Computed values

α-tin(II) oxide in P4/nmm, #129, O-site F, 1 out of 16 | r2SCAN meta-GGA (remark: doubtful: it includes the strain energy of another functional's geometry) | substitution energy 0.15 eV
(110) MnCoCuAl surface in P4mm, #99, film thickness 8.3 Å | DFT (PBEsol) (remark: not the ground state) | density of states within about 0.2 eV of the Fermi level 0.601 states/eV per atom | spin polarisation near the Fermi level -6.86 % | largest spin moment on one atom 3.620 μB
GaAlSbAs in R3m, #160, neutral Al-on-Ga antisite, vs. pure elements, 28 atoms/cell | DFT-LDA (remark: doubtful: it includes the strain energy of another functional's geometry) | formation energy -0.08 eV
MnFeCl₄ in C2/m, #12, two-dimensional crystal, thickness of 2 layers | rev-vdW-DF2+U | net magnetic moment 1.50 μB per atom
(112̄0) CdHgSeTe surface in R3m, #160, film thickness 4.6 Å | PW91 | electron affinity 3.58 eV
LiScBiNbO₆ in Pm, #6 | DFT (PBEsol) | formation energy -2.50 eV per atom
In₁₀Sb₃PAs₆ in P1, #1 | DFT (PBEsol) | density 5.560 g/cm³ | mean distance to the nearest neighbour 2.649 Å | lattice constant a 6.219 Å | lattice constant b 9.783 Å | lattice constant c 9.789 Å | mean distance from P to its 4 nearest neighbours 2.584 Å
(010) MoFeAl₆ surface in C2/m, #12, film thickness 5.5 Å | DFT (PBEsol) (remark: doubtful) | mean distance to the nearest neighbour 2.583 Å | distance between the film's outermost nuclei 3.978 Å | shortest distance between two atoms 2.427 Å